{"formula": "α-cristobalite SiO2(101) slab bearing 4.9 single silanols (≡Si-OH) per square nanometer of surface", "case": "band of the bend of OH bonded to Si (one mode per cell) at the reacting site after the step Zr-O-H* + Hf(NMe2)4 → Zr-O-Hf(NMe2)3* + HNMe2 (earlier: ZrCl4 binds at O-H and loses Cl as HCl, then H2O replaces the grafted group's Cl with OH, releasing HCl (three times)), 1.6 nm² surface cell", "xc": "r2SCAN+rVV10", "remark": "such values missed their lab check in r2SCAN+rVV10; the product may have lower forms", "harmonic vibrational wavenumber ν̃ [cm⁻¹]": 1309}
{"formula": "Ru(0001), with a quarter layer of O in hcp hollows (2×2)", "case": "band of the up-and-down vibration of H bonded to three Ru (one mode per cell) at the reacting site after the step Pt(MeCp)Me3 → C9H15Pt* + H* (Pt(MeCp)Me3 dissociates at a C-H bond of the ring's methyl), 1.0 nm² surface cell", "xc": "GGA-PBEsol", "remark": "such values missed their lab check in r2SCAN+rVV10; the product may have lower forms", "harmonic vibrational wavenumber ν̃ [cm⁻¹]": 1197}
{"formula": "La2O3(0001) (hexagonal, hydroxylated, 10.0 OH/nm²)", "case": "band of the rock of CH3 bonded to Si (the higher in wavenumber of 2 such; 3 modes per cell) at the reacting site after the step O-H* + SiMe3(NMe2) → O-SiMe3* + HNMe2, 1.2 nm² surface cell", "xc": "rev-vdW-DF2", "remark": "such values missed their lab check in r2SCAN+rVV10; one of several forms of this termination; the product may have lower forms", "harmonic vibrational frequency (intensity-weighted average) [cm⁻¹]": 818}
{"formula": "hydroxylated monoclinic HfO2(-111), with 2.3 terminal OH and 2.3 bridging OH per nm²", "case": "gain peak (mostly the O-H stretch of hydrogen-bonded OH bonded to two Hf; the lower in wavenumber of 2 such) in the infrared difference spectrum (after less before, reacting groups only, field normal to the surface, 20 cm-1 line width) of the step O-H* + MoOCl4 → O-MoOCl3* + HCl, 1.3 nm² cell", "xc": "r2SCAN+rVV10", "remark": "such values missed their lab check in r2SCAN+rVV10; other bonds also changed, which the equation doesn't show; the product may have lower forms", "harmonic vibrational wavenumber ν̃ [cm⁻¹]": 3398}